Formula & Symmetry & Case & Theory & Remark & Result \\
\hline
monoclinic HfO2 & P21/c & La on Hf's site next to Zr on Hf's site, charge +2, spin 3/2, about C1 symmetry & PBEsol on HSE06 geometries & - & sum of Hf atomic spin populations -0.07 electrons; sum of La atomic spin populations 0.05 electrons; sum of O atomic spin populations 3.04 electrons; sum of Zr atomic spin populations -0.02 electrons \\
P-4m2 Si3Ge with 3.8×10²⁰ Te atoms/cm³ occupying 1.04% of the Si positions & - & ordered-alloy crystal, periodically repeated neutral dopant, C2v site next to 2 Si and 2 Ge, fixed undoped r2SCAN cell, no spin–orbit coupling & DFT (r2SCAN) & not checked against measurements; another form is close in energy, and other methods may prefer it & Ω_cell × rms electron–dopant matrix element Mkk′ for k and k′ 0.57 Å⁻¹ apart at 0.21 eV from the band edge 11 eV Å³ \\
amorphous 3:2:1 indium-gallium-zinc oxide & - & In atom (bonded to 5 O; 3.70 Å from the defect) at an O vacancy (charge 0; the missing O was bonded to 1 In, 1 Ga and 1 Zn; nearest metals Zn at 1.6 Å, Ga at 1.6 Å, In at 2.2 Å, Ga at 3.2 Å and Ga at 3.7 Å) & DFT (r2SCAN) & not checked against measurements; a learned potential made the glass; with the core hole its sign may differ & initial-state ΔBE(In 1s) vs. the In mean in the defect-free film 0.14 eV; initial-state In 1s core-level binding energy shift relative to the same atom in the defect-free structure 0.07 eV \\
F-terminated wurtzite ZnO(10-10) with 11.9 F/nm² & - & ligand transfer F* + SiF3Cl → Cl* + SiF4, which hands Cl to a top Zn atom (originally bonded to 4 F and 1 O), surface area of 1.34 nm² per cell & r2SCAN+rVV10 & the surface is metastable, as it has a lower form & ZPE correction to the adsorption energy before reaction 0.06 eV \\